DFT results

Formula & System & Method & Atoms-in-molecules (AIM) charge on Re [e] & Hirshfeld moment on Re [μB] & net magnetic moment (spin) [μB] & r$_{min}$(Re–Mo) [Å] \\
\hline
one rhenium atom on an unsupported 1H-phase MoS$_2$ monolayer with one sulfur vacancy on the upper side & where it lands from above & r2SCAN+rVV10 & 0.22 & 2.70 & 3 & 2.62 \\